crystal, space group, system, functional, remark, result
NbTiSr2O6, P4/mmm, biaxially strained by +1.2% in the (110) plane, PBEsol, -, a 5.609 Å; cell length c 4.018 Å; ρ 5.412 g cm⁻³; nearest-neighbor distance averaged over all atoms 2.146 Å; shortest Ti nearest-neighbour distance 1.955 Å; maximum first-shell Ti–neighbour separation r_max 2.009 Å
W2GaCuO8, C2/c, biaxially strained by +2% in the (100) plane, r²SCAN, -, mean atomic volume 11.0 Å3/atom
ordered Cd0.5Zn0.5S, P-4m2, -, Stillinger-Weber (force field), -, lowest zone-center optical phonon frequency (negative if imaginary) 131.6 cm-1
Hf3S5Se, -, 2D form, PBE, -, nearest-neighbor distance averaged over all atoms 2.566 Å; separation of the outermost nuclei along the surface normal 3.095 Å; a 3.676 Å; cell parameter along the b axis 19.06 Å; ⟨d⟩ from the Hf site to its 6 NNs 2.580 Å
NbOTe, Pmn21, at 10 GPa, PBEsol, -, density of states within about 0.2 eV of the Fermi energy 0.571 states/eV per atom
Cu2InAlO4, P2/m, -, PBEsol, -, electron effective mass 0.57 m_0
CHf2O6, C222, -, MACE-MPA-0 (machine-learned potential), -, lowest zone-center optical phonon frequency (negative if imaginary) -74.25 cm-1
Sc2OSeTe, Cm, -, PBE, "doubtful: the cells may differ in a second way, such as a distortion that only some of them made, so their differences needn't come from the stated change", density of states within about 0.4 eV of the Fermi energy 0.146 states/eV per atom
ordered Cd0.25Zn0.75O, P3m1, -, PBEsol, -, mean atomic volume 12.8 Å3/atom
In2YKP2, Pmm2, under 3 GPa, LDA, -, calculated band gap Eg 0.00 eV
Ti2La3N3O4, I-4m2, uniaxial strain ∥ [001]: -1%, PBE, -, hole eff. mass (directional harmonic avg.) 0.553 m_0
Ge2Au2Te5, P-3m1, uniaxial strain ∥ [1-100]: -1.6%, rev-vdW-DF2, -, mean atomic volume 25.6 Å3/atom